DFT results

| formula | symmetry | system | functional | remark | result |
|---|---|---|---|---|---|
| Zn2PdO4 | Imma | - | DFT-r2SCAN | - | first moment of the normalized zinc partial phonon density of states 181 1/cm; first moment of the normalized palladium partial phonon density of states 267 1/cm; first moment of the normalized oxygen partial phonon density of states 463 1/cm |
| Cs2IrOCl5 | Cmcm | at 300 K | r2SCAN+rVV10 | - | cubic anharmonicity of the forces at classical thermal amplitudes as a percentage of the harmonic term 21; percent of heat-carrying phonon scattering due to four-phonon processes 26; off-diagonal contribution to lattice thermal conductivity in percent 27 |
| KFeCl4 | Pnna | - | r2SCAN+U+rVV10 and HSE06 | - | high-frequency dielectric constant ε∞ 2.75; lattice contribution to the static dielectric constant 1.93; index of refraction (n) 1.66; birefringence magnitude 0.036; R (below Eg) 0.061; clamped-ion polarisability 14.7 Å³ per formula unit |
| KPO3 | Pnma | - | DFT-r2SCAN | has imaginary modes; without LO-TO splitting | highest-frequency Γ mode without LO–TO splitting 1267 1/cm |
| Ni3PtSi4 | P2_1/m | - | DFT-r2SCAN | - | r.m.s. amplitude of vibration of silicon parallel to the a axis at 298 K 0.071 angstrom; rms displacement of Si along the b axis at 298 K 0.070 angstrom; square root of the c-axis mean-square displacement (MSD) of Si at 298 K 0.072 angstrom |
| ordered Rb1.5Na0.5ThS3 | C2/m | at 600 K | r2SCAN+rVV10 | - | phonon thermal conductivity (κph) 0.84 W/m-K; isotopically pure lattice thermal conductivity 0.84 W/m-K; lattice thermal conductivity at a grain size of 100 nm 0.73 W/m-K; thermal diffusivity due to phonons 0.60 mm²/s; isochoric heat capacity Cv 1.40 MJ/(m³ K); anharmonic linewidth/frequency (heat-capacity-weighted, %) 6.3 |
| KDy2Cl7 | P2_1/c | - | DFT-HSE06 | - | high-frequency dielectric constant ε∞ 2.94; index of refraction (n) 1.71; birefringence magnitude 0.085; R (below Eg) 0.069; clamped-ion polarisability 24.9 Å³ per formula unit |
| BSF | P2_1/m | at 300 K | r2SCAN+rVV10 | - | frequency ω at which the normalized cumulative κL reaches 50% 130 1/cm; frequency ω at which the normalized cumulative κL reaches 90% 379 1/cm |
| chalcopyrite-type CuPN2 | - | free holes | r2SCAN + spin-orbit coupling | - | thermopower S with 1e+18 carriers/cm³ at 300 K 784 μV/K; thermopower S with 1e+19 carriers/cm³ at 300 K 585 μV/K; thermopower S with 1e+20 carriers/cm³ at 300 K 389 μV/K; thermopower S with 1e+21 carriers/cm³ at 300 K 203 μV/K |
| Ca2NbWO6 | P21/c | - | r2SCAN+U | - | first moment of the normalized calcium partial phonon density of states 203 1/cm; first moment of the normalized niobium partial phonon density of states 258 1/cm; first moment of the normalized tungsten partial phonon density of states 170 1/cm; first moment of the normalized oxygen partial phonon density of states 413 1/cm |
| Rh2WO6 | P4_2/mnm | free holes | r2SCAN + spin-orbit coupling | The undoped crystal's own electrons and holes change the coefficient by 10 μV/K or more up to 10²⁰ per cm³ at 300 K, up to 10²¹ at 600 K and up to 10²¹ at 900 K, and the second set's often at heavier doping and lower temperature too. Those values, of which some even have their sign reversed, hang on the gap, and on giving electrons and holes the same relaxation time. r2SCAN usually makes a gap too narrow. HSE06 gives these bands a gap of 1.21 eV | thermopower S with 1e+18 carriers/cm³ at 300 K -21 μV/K; thermopower S with 1e+19 carriers/cm³ at 300 K 3 μV/K; thermopower S with 1e+20 carriers/cm³ at 300 K 190 μV/K; thermopower S with 1e+21 carriers/cm³ at 300 K 148 μV/K |
| GeSbP | Pm | at 300 K | r2SCAN+rVV10 | - | 50% thermal conductivity accumulation frequency at 100 nm grain size 63 1/cm; 90% thermal conductivity accumulation frequency at 100 nm grain size 132 1/cm |